Simulation summary

PBEsol on r2SCAN geometries predicts that a Re interstitial defect (Re_i) in TiB2 (P6/mmm, #191) (remark: not checked against measurements; may not be converged with the cell's size; it pushes an atom of B off its site) has a solution energy (against bulk Re) of 12.99 eV. DFT (r2SCAN) gives S trapped at a vacancy of Al in NbAl3 (I4/mmm) (the lowest of the inequivalent Al sites, S next to 4 Nb and 8 Al, including the vacancy's formation, S taken from S2 gas, removed Al referred to the pure element) (remark: not checked against measurements) a solution energy (without zero-point energy) of 1.25 eV and a solution energy (with zero-point energy) of 1.26 eV. DFT (r2SCAN) gives La substituting for Al (La_Al) in Ti2AlN (P63/mmc, #194) (remark: not checked against measurements) a solution energy (against bulk La and bulk Al) of 3.01 eV. RPBE on rescaled r2SCAN geometries predicts that an O interstitial defect (O_i) in W2C (P-31m, #162) (most favorable position, O surrounded by 4 W and 3 C atoms, with respect to O in gaseous O2) (remark: not checked against measurements) has a solution energy (without zero-point energy) of 0.18 eV and a solution energy (with zero-point energy from r2SCAN) of 0.24 eV. DFT (r2SCAN) gives Ir on N's site in HfN (Fm-3m) (remark: not checked against measurements) a solution energy (against bulk Ir and N2) of 6.59 eV. PBEsol on r2SCAN geometries predicts that an extra Ta atom in amorphous Si2N2O (charge +3, Fermi level at mid-gap, mean over cells' lowest sites) (remark: not checked against measurements; a learned potential made the glass; the guest binds to a flaw of the glass in some cells; this method may prefer other sites) has a solution energy (against bulk Ta) of 4.55 eV and a solution energy (against a free Ta atom) of -4.39 eV. DFT (r2SCAN) predicts that an added Au atom in a-Ti38B25N37 (optimized from starting points in the largest free-volume pockets, avg. over sites) (remark: not checked against measurements; a learned potential made the glass) has a solution energy (against bulk Au) of 1.98 eV. PBEsol on r2SCAN geometries gives Pd on Si's site in TiSi2 (Cmcm) (the lowest of the inequivalent sites, rich limits set by the pure elements or spontaneous vacancies, ignoring other compounds) (remark: not checked against measurements) a solution energy (Ti-rich, Pd from bulk Pd) of -1.54 eV and a solution energy (Si-rich, Pd from bulk Pd) of -0.54 eV. DFT (r2SCAN) predicts that Ag substituting for Ru (Ag_Ru) in RuTi (Pm-3m, #221) (remark: not checked against measurements) has a solution energy (against bulk Ag and bulk Ru) of 2.72 eV. DFT (r2SCAN) gives Mo substituting for vanadium (Mo_V) in V2N (P-31m, #162) (chemical potentials bounded by the elemental phases or spontaneous vacancy formation, competing compounds not considered) (remark: not checked against measurements) a solution energy (V-rich, Mo from bulk Mo) of 1.22 eV and a solution energy (N-rich, Mo from bulk Mo) of -0.42 eV. DFT (r2SCAN) gives I trapped at a vacancy in Mo (Im-3m) (I next to 14 Mo, including the vacancy's formation, I taken from HI with release of H2) (remark: not checked against measurements) a solution energy (without zero-point energy) of 3.65 eV and a solution energy (with zero-point energy) of 3.67 eV. RPBE on r2SCAN geometries gives a Sn interstitial defect (Sn_i) in IrO2 (P42/mnm, #136) (remark: not checked against measurements; it pushes an atom of Ir off its site) a solution energy (against bulk Sn) of 4.34 eV. optB86b-vdW on r2SCAN geometries gives Ag on Mo's site in Mo2C (Pbcn) (rich limits set by the pure elements or spontaneous vacancies, ignoring other compounds) (remark: not checked against measurements) a solution energy (Mo-rich, Ag from bulk Ag) of 2.82 eV and a solution energy (C-rich, Ag from bulk Ag) of 2.54 eV. optB86b-vdW on r2SCAN geometries gives Pd substituting for N (Pd_N) in Ta5N6 (P63/mcm, #193) (remark: not checked against measurements) a solution energy (against bulk Pd and N2) of 3.72 eV. RPBE on rescaled r2SCAN geometries gives the bound Br–vacancy pair, with the vacancy on the Os site, in OsAl (Pm-3m, #221) (Br with 8 Al and 6 Os neighbors, including Os vacancy formation, chemical potentials from gaseous Br2 for Br and the pure element for Os) (remark: not checked against measurements) a solution energy (without zero-point energy) of 3.78 eV and a solution energy (with zero-point energy from r2SCAN) of 3.79 eV. DFT (r2SCAN) gives Zr on Si's site in TiSi (Pnma) (remark: not checked against measurements) a solution energy (against bulk Zr and bulk Si) of 3.81 eV.